First-principles data

compound	symmetry	system	theory	remark	result
rock-salt TiC	Fm-3m	(001) surface, 17.2 Å film	DFT-PBEsol	-	mean distance to the closest neighbouring atom 2.115 Å; separation of the film's two opposite outermost atomic planes 15.10 Å; smallest interatomic separation 2.061 Å
(010)-oriented Zr2HfCN2 surface	Imm2, #44	6.9 Å thick	DFT-PBE	-	mean distance to the closest neighbouring atom 2.243 Å; separation of the film's two opposite outermost atomic planes 4.720 Å; smallest interatomic separation 2.167 Å
(100)-oriented ZnMgO2 surface	Pmn2_1, #31	5.0 Å thick	DFT-PBE	-	mean distance to the closest neighbouring atom 1.920 Å; separation of the film's two opposite outermost atomic planes 3.312 Å; smallest interatomic separation 1.889 Å
NiAl	-	(110) film, about 8 Å thick, with Ge for the outermost Al	DFT-PBEsol	-	mean distance to the closest neighbouring atom 2.458 Å; z_max − z_min of the atomic positions 6.319 Å; nearest-neighbour distance from a substitution site to the rest of the slab 2.489 Å
(0001)-oriented dhcp Co surface	-	6.0 Å thick	DFT-PBEsol	-	mean distance to the closest neighbouring atom 2.434 Å; separation of the film's two opposite outermost atomic planes 3.951 Å; smallest interatomic separation 2.434 Å
(001)-oriented η-Sn4Au surface	Ccce, #68	13.3 Å thick	DFT-PBE	-	mean distance to the closest neighbouring atom 2.836 Å; separation of the film's two opposite outermost atomic planes 12.25 Å; smallest interatomic separation 2.755 Å
Fe3Co2	R-3m	(0001) surface, 12.3 Å film	DFT-PBE	-	mean distance to the closest neighbouring atom 2.393 Å; separation of the film's two opposite outermost atomic planes 11.12 Å; smallest interatomic separation 2.282 Å
(001)-oriented cubic PdSe2 surface	-	6.2 Å thick	DFT-r2SCAN	-	mean distance to the closest neighbouring atom 2.468 Å; separation of the film's two opposite outermost atomic planes 4.791 Å; smallest interatomic separation 2.435 Å
Sc4AlInN6	C2/m	(010) surface, 14.0 Å film	DFT-r2SCAN	-	mean distance to the closest neighbouring atom 2.114 Å; separation of the film's two opposite outermost atomic planes 12.41 Å; smallest interatomic separation 1.951 Å
(100)-oriented SnNiAg2 surface	Pmn2_1, #31	9.1 Å thick	DFT-PBEsol	-	mean distance to the closest neighbouring atom 2.692 Å; separation of the film's two opposite outermost atomic planes 7.137 Å; smallest interatomic separation 2.565 Å
Sr2CuO3	Immm	(001) surface, 18.8 Å film	DFT-PBEsol	-	mean distance to the closest neighbouring atom 2.122 Å; separation of the film's two opposite outermost atomic planes 16.36 Å; smallest interatomic separation 1.919 Å
(100)-oriented Ni5Pd2 surface	C2/m, #12	4.0 Å thick	DFT-PBEsol	-	mean distance to the closest neighbouring atom 2.397 Å; separation of the film's two opposite outermost atomic planes 2.815 Å; smallest interatomic separation 2.346 Å
(001)-oriented epsilon-Ti2N surface	-	7.6 Å thick	DFT-PBE	-	mean distance to the closest neighbouring atom 2.008 Å; separation of the film's two opposite outermost atomic planes 6.045 Å; smallest interatomic separation 1.918 Å
(110)-oriented Ni2CoMn surface	Pmmm, #47	8.1 Å thick	DFT-PBEsol	not the ground state	mean distance to the closest neighbouring atom 2.401 Å; separation of the film's two opposite outermost atomic planes 6.596 Å; smallest interatomic separation 2.381 Å
(001)-oriented ReAgO4 surface	I4_1/a, #88	5.8 Å thick	DFT-PBE	-	mean distance to the closest neighbouring atom 1.867 Å; separation of the film's two opposite outermost atomic planes 5.098 Å; smallest interatomic separation 1.726 Å
(001)-oriented Sn4Ni3 surface	C2/m, #12	14.9 Å thick	DFT (LDA)	-	mean distance to the closest neighbouring atom 2.524 Å; separation of the film's two opposite outermost atomic planes 13.01 Å; smallest interatomic separation 2.436 Å